Ag₅La₂Cl₁₂ (space group P-1, No. 2)
functional: r2SCAN+rVV10
Ag 4d electron count per atom (filled states): 9.8
silver 4d band centre (filled states only, Fermi level at zero): -2.33 eV
La 5d electron count per atom (filled states): 1.5
La 4f electron count per atom (filled states): 0.2
lanthanum 4f band centre (filled states only, Fermi level at zero): -2.31 eV
Cl 3p electron count per atom (filled states): 5.5

CeTlBr₄ (space group C2/c, No. 15)
functional: r2SCAN+U
Br 4p electron count per atom (filled states): 5.4
occupied Br 4p band center relative to the valence band maximum: -2.16 eV

FeYGe₃ (space group I4mm, No. 107)
functional: DFT (r2SCAN)
Ge 4p electron count per atom (filled states): 2.7
germanium 4p band centre (filled states only, Fermi level at zero): -3.52 eV

Ca2PmTaO6 (space group Pc)
functional: DFT (r2SCAN)
Pm 5d electron count per atom (filled states): 1.2
occupied Pm 5d band center relative to the valence band maximum: -2.22 eV
Ta 5d electron count per atom (filled states): 2.3
occupied Ta 5d band center relative to the valence band maximum: -3.15 eV
O 2p electron count per atom (filled states): 5.1
occupied O 2p band center relative to the valence band maximum: -1.59 eV

AlCo₃ (space group Fm-3m, No. 225)
functional: DFT (r2SCAN)
Co 3d electron count per atom (filled states): 7.8
cobalt 3d band centre (filled states only, Fermi level at zero): -2.91 eV
Al 3p electron count per atom (filled states): 2.7
aluminum 3p band centre (filled states only, Fermi level at zero): -4.15 eV

NiErGe (space group Pnma, No. 62)
functional: DFT (r2SCAN)
Ge 4p electron count per atom (filled states): 3.2
germanium 4p band centre (filled states only, Fermi level at zero): -2.93 eV

GaZn₂NiSc₄ (space group R-3m, No. 166)
functional: DFT (r2SCAN)
Ga 4s electron count per atom (filled states): 1.3
gallium 4s band centre (filled states only, Fermi level at zero): -6.61 eV
Ga 4p electron count per atom (filled states): 3.0
gallium 4p band centre (filled states only, Fermi level at zero): -2.35 eV

Ti₆NiN₃ (space group P2₁/m, No. 11)
functional: DFT (r2SCAN)
Ni 3d electron count per atom (filled states): 8.8
nickel 3d band centre (filled states only, Fermi level at zero): -2.37 eV
Ti 3d electron count per atom (filled states): 2.7
titanium 3d band centre (filled states only, Fermi level at zero): -2.28 eV
N 2p electron count per atom (filled states): 4.1
nitrogen 2p band centre (filled states only, Fermi level at zero): -5.35 eV

CsRb2Cd2Cl7 (space group I4/mmm)
functional: r2SCAN+rVV10
Cs 5p electron count per atom (filled states): 6.0
occupied Cs 5p band center relative to the valence band maximum: -5.87 eV
Rb 4p electron count per atom (filled states): 6.0
occupied Rb 4p band center relative to the valence band maximum: -8.69 eV
Cd 4d electron count per atom (filled states): 10
occupied Cd 4d band center relative to the valence band maximum: -6.59 eV

MoSc₂Sr₃O₉ (space group C2/m, No. 12)
functional: DFT (r2SCAN)
Sc 3d electron count per atom (filled states): 1.3
occupied Sc 3d band center relative to the valence band maximum: -2.22 eV
Mo 4d electron count per atom (filled states): 3.3
occupied Mo 4d band center relative to the valence band maximum: -4.64 eV
O 2p electron count per atom (filled states): 5.0
occupied O 2p band center relative to the valence band maximum: -2.00 eV

InGd₃O₆ (space group R-3, No. 148)
functional: DFT (r2SCAN)
Gd 5d electron count per atom (filled states): 1.2
occupied Gd 5d band center relative to the valence band maximum: -2.05 eV
Gd 4f electron count per atom (filled states): 7.1
occupied Gd 4f band center relative to the valence band maximum: -1.96 eV
In 5s electron count per atom (filled states): 0.6
occupied In 5s band center relative to the valence band maximum: -4.99 eV

LiKRbI₃ (space group C2/m, No. 12)
functional: r2SCAN+rVV10
Rb 4p electron count per atom (filled states): 6.0
occupied Rb 4p band center relative to the valence band maximum: -9.70 eV
K 3p electron count per atom (filled states): 6.0
occupied K 3p band center relative to the valence band maximum: -12.63 eV
I 5p electron count per atom (filled states): 5.7
occupied I 5p band center relative to the valence band maximum: -0.92 eV